Calculated properties

At the GFN1-xTB (tight binding) level, trigonal ordered W0.5Mo0.5S1.75Se0.25 [P3m1] (+2% biaxial strain in the (0001) plane) (remark: doubtful: it relaxed to a cell whose proportions differ from the given one's by over 8%) shows a hole mass (harmonic mean over directions) of 0.706 m_e, an energy relative to the unstrained cell of 8.848 meV/atom and a mean in-plane stress, positive in tension of 3.913 GPa.

According to GGA-PBEsol, alpha-aluminium arsenate (+4.5% biaxial strain in the (0001) plane, other dimensions held) (remark: doubtful) has a hole mass (harmonic mean over directions) of 3.528 m_e.

According to GGA-PBEsol, ZnPtF6 [R-3] (+0.5% uniaxial strain along [11-20]) (remark: doubtful) has a hole mass (harmonic mean over directions) of 3.191 m_e.

According to RPBE, rhombohedral ordered Mg0.5Cd0.5Sn0.5Ge0.5O3 [R3] (+2% uniaxial strain along [1-100]) has a hole mass (harmonic mean over directions) of 2.057 m_e.

According to GGA-PBE, tetragonal BaO6PbSn2 [P4/mmm] (+1.6% biaxial strain in the (001) plane, other dimensions held) (remark: doubtful) has a hole mass (harmonic mean over directions) of 1.341 m_e and an energy relative to the unstrained cell of 6.758 meV/atom.

At the AM05 level, vacancy-ordered double perovskite rubidium hexachlorotellurate (-3.6% biaxial strain in the (001) plane) shows a hole mass (harmonic mean over directions) of 1.659 m_e, an energy relative to the unstrained cell of 4.798 meV/atom and a mean in-plane stress, positive in tension of -0.750 GPa.

At the GGA-PBEsol level, TiSi3C4 [R3m] shows a hole mass (harmonic mean over directions) of 0.733 m_e, a shear modulus (Hill average) of 86.21 GPa, a Young's modulus (Hill average) of 226.8 GPa, an elastic constant C11 of 413.0 GPa and an elastic constant C12 of 113.4 GPa.

According to r²SCAN, monoclinic sodium plumbite [C2/c] (remark: doubtful) has a hole mass (harmonic mean over directions) of 5.501 m_e.

At the GGA-PBE level, monoclinic ordered GeS0.125Se0.875 [Pm] (+3% biaxial strain in the (001) plane) shows a hole mass (harmonic mean over directions) of 0.488 m_e.

At the SCAN level, YLuTa2O8 [P2] (+1.2% biaxial strain in the (010) plane) shows a hole mass (harmonic mean over directions) of 1.938 m_e.

At the GGA-PBE level, monoclinic Li4N4NbSc [P2/m] (-3% uniaxial strain along [100], other dimensions held) shows a hole mass (harmonic mean over directions) of 0.466 m_e.

According to GGA-PBEsol, rhombohedral calcium metaniobate [R3] (remark: doubtful) has a hole mass (harmonic mean over directions) of 3.670 m_e.

According to r²SCAN+D3(BJ), trigonal ordered In0.75Ga0.25Se0.75S0.25 [P3m1] has a hole mass (harmonic mean over directions) of 0.251 m_e.

According to GGA-PBEsol, monoclinic Al2BGa3N6 [Cm] has a hole mass (harmonic mean over directions) of 0.776 m_e.

According to GGA-PBEsol, trigonal ordered In0.5Ga0.5N [P3m1] (-0.5% uniaxial strain along [0001]) (remark: doubtful: the gap is so narrow that the bands may be inverted) has a hole mass (harmonic mean over directions) of 0.144 m_e.

According to GGA-PBEsol, trigonal ordered Hg0.25Zn0.75S [P3m1] (+2.25% shear strain between [1-100] and [11-20]) has a hole mass (harmonic mean over directions) of 0.483 m_e, an energy relative to the unstrained cell of 0.853 meV/atom and a shear stress of 0.588 GPa.

At the GGA-PBE level, ScGa2AlN4 [Pm] (remark: doubtful) shows a hole mass (harmonic mean over directions) of 0.603 m_e.

According to GGA-PBEsol, orthorhombic CuS4TlY2 [Cmcm] has a hole mass (harmonic mean over directions) of 0.662 m_e, a shear modulus (Hill average) of 31.07 GPa and a Young's modulus (Hill average) of 79.93 GPa.

At the revPBE level, B6Sb [R-3m] shows a hole mass (harmonic mean over directions) of 0.524 m_e.

At the r²SCAN level, tetragonal Ba2N2Zn [I4/mmm] (remark: doubtful) shows a hole mass (harmonic mean over directions) of 0.687 m_e.

According to GGA-PBE, rhombohedral ordered In2Si0.5Ge1.5O7 [R-3m] (-3% uniaxial strain along [1-100], other dimensions held) (remark: doubtful) has a hole mass (harmonic mean over directions) of 1.540 m_e.

According to LDA, monoclinic Cd2Cl6Zn [C2/m] (remark: doubtful) has a hole mass (harmonic mean over directions) of 1.574 m_e.

At the LDA level, monoclinic manganese iodide [C2/m] (+2.4% uniaxial strain along [010]) (remark: doubtful) shows a hole mass (harmonic mean over directions) of 0.674 m_e.

At the r²SCAN level, trigonal Ge6HfSi5 [P3m1] (remark: doubtful: the gap is so narrow that the bands may be inverted) shows a hole mass (harmonic mean over directions) of 0.236 m_e.

According to PBE+D3(BJ), Sn4S7Se [P3m1] (+1.5% uniaxial strain along [0001]) has a hole mass (harmonic mean over directions) of 0.522 m_e, an energy relative to the unstrained cell of 0.367 meV/atom and a uniaxial stress, positive in tension of 0.394 GPa.

At the GGA-PBEsol level, Pb2BiTaO6 [Amm2] (-2.25% biaxial strain in the (001) plane, other dimensions held) (remark: doubtful) shows a hole mass (harmonic mean over directions) of 0.592 m_e.

At the GGA-PBE level, orthorhombic ordered CuIn0.5Ga0.5O2 [Pnnm] (+2% biaxial strain in the (100) plane, other dimensions held) (remark: doubtful: the gap is so narrow that the bands may be inverted) shows a hole mass (harmonic mean over directions) of 3.311 m_e.

At the vdW-DF-C09 level, monoclinic ordered Mg0.25Cd0.75S [Pm] shows a hole mass (harmonic mean over directions) of 0.445 m_e.

At the LDA level, 3C-silicon carbide [F-43m] shows a hole mass (harmonic mean over directions) of 0.487 m_e. As measured, it has a hole mass of 0.45 m_e (3C).

At the MS2 level, monoclinic HfPtS4 [P2/m] (+1.5% biaxial strain in the (100) plane) shows a hole mass (harmonic mean over directions) of 0.760 m_e.

At the GGA-PBEsol level, Sr2ZnN2 [I4/mmm] (-2% biaxial strain in the (100) plane) (remark: doubtful) shows a hole mass (harmonic mean over directions) of 0.763 m_e.

According to GGA-PBEsol, HfSiO4 [P-421m] (at 10 GPa) has a hole mass (harmonic mean over directions) of 2.109 m_e.